DFT results

Compound  Space group  Case  Functional  Remark  Result
amorphous SrTiO3 network  -  reaction Ti-O + NH3 → Ti-NH2 + H-O of one molecule with one Ti-O bond, on average for 3 bonds taken as representative  rev-vdW-DF2 on r²SCAN+rVV10 geometries  the same calculation in r2SCAN+rVV10 missed its lab check on reaction energies; a learned potential made the glass; the search is unsure in glasses with a metal; at some sites the attacked bond doesn't fully break  reaction energy (from the free gas and the empty glass, negative if favourable) 1.44 eV
aqueous conversion of [TaO(C3H2O4)(OH)3]²⁻ (distorted octahedral, singlet, ligand bound by 2 carboxyl O) to [TaO(C3H2O4)(OH)3(H2O)]²⁻ (octahedral, singlet, ligand bound by 1 carboxyl O)  -  balanced by liquid water; ligand, in any protonation state: malonate  LC-ωPBE-D3(BJ)/SMD//B3LYP-D4 with no outer waters  not checked against measurements  standard Gibbs energy change at 25 °C 33.2 kJ/mol
wurtzite GaN  P63mc  Mg on Ga's site next to a vacancy of N, net spin 0 μB at charge +2 and 1 μB at charge +1  HISS  one charge is never the lowest (negative U); this method missed its lab check  transition level above valence band (+2/+1) 1.27 eV; transition level below conduction band (+2/+1) 2.79 eV
amorphous InGaZnO4 of low density (5.24 g/cm³)  -  In atom (neighbours O at 2.08, 2.11, 2.14, 2.20 and 2.32 Å; nearest metal Zn at 2.76 Å; 3.59 Å from the defect) at an O vacancy with one H 3.9 Å away (charge 0; as H on metal; the missing O was bonded to 1 In, 2 Ga and 1 Zn; the metals nearest to the vacant site are In at 2.0 Å, Zn at 2.3 Å, Zn at 2.4 Å, In at 2.6 Å and Zn at 3.5 Å)  r2SCAN meta-GGA  not checked against measurements; a learned potential made the glass; it may ionize in a larger cell; this method's Ga and In couplings were 30 to 70% too small in two measured radicals; the isotropic part lacks core polarization; this form is never the stable one in HSE06  isotropic ¹¹⁵In hyperfine coupling 315 MHz; principal ¹¹⁵In hyperfine value (smallest in size) 314 MHz; principal ¹¹⁵In hyperfine value (middle in size) 314 MHz; principal ¹¹⁵In hyperfine value (largest in size) 317 MHz
Pbcn-phase HfO2 with Be substituting 3.12% of the cations, compensated by O vacancies at 1.56% of O sites  -  film constrained in plane to the (001) net of the polar phase, biaxially strained by 0%, own lowest-energy orientation, alloy modeled by one Hf31BeO63 SQS  r²SCAN+rVV10  -  effective coordination number of Be 3.0; mean bond length of Be 1.569 Å; effective coordination number of Hf 5.8; mean bond length of Hf 2.088 Å; effective coordination number of O 2.8; mean bond length of O 2.065 Å
monoclinic HfO2  P2_1/c  S substitutional on O complexed with an In substitutional on Hf (S_O–In_Hf), charge 0, spin 1/2, on the O site with 3 Hf at a mean 2.08 Å, about C1 symmetry, nucleus: O with 3 Hf at 2.08 to 2.14 Å, 2.99 Å from the atom with the most spin  HSE06 hybrid DFT  this charge is never the stable one  isotropic ¹⁷O hyperfine coupling a -7.05 MHz; axial ¹⁷O hyperfine coupling b (A∥ = a + 2b) -4.14 MHz; quadrupole coupling eQVzz/h of ¹⁷O 1.88 MHz; field-gradient asymmetry η 0.56; net spin on the atom (in its Voronoi cell) 0.028 electrons; net s spin on the atom (in its PAW sphere) 0.001 electrons
Ga vacancy plus 3 H near the interface of Al2O3 on GaN(0001)  -  3.4 Å inside GaN from interface 1, Al2O3/GaN on the (0001) Ga face  HSE06 hybrid DFT  one site in one model  net spin moment (charge state +1) 1 μB; largest Hirshfeld spin of one atom, on N (charge state +1) 0.74 μB
BMe3 adsorbed on bare monoclinic ZrO2(-111)  -  coverage 0.75 per nm², intact  RPBE-D3//r²SCAN+rVV10  not checked against measurements  adsorption energy (negative if bound) -0.97 eV